Computed values

Lu6As2PSb3 (C2/m) by GGA-PBEsol (remark: without LO-TO splitting) -> highest optical phonon frequency at Γ 268 cm^-1
Rb₂ZnBr₄ (rubidium tetrabromozincate) (I4/mmm) by DFT-LDA (remark: without LO-TO splitting) -> highest optical phonon frequency at Γ 161 cm^-1